Formula, Symmetry, Theory, Interband ε_2 at 3 eV, Interband ε_2 at 5 eV
WRuPd, Cmcm, DFT-r2SCAN, 31, 11
Sr4Zn3Si, Pmm2, DFT-r2SCAN, 5.7, 4.0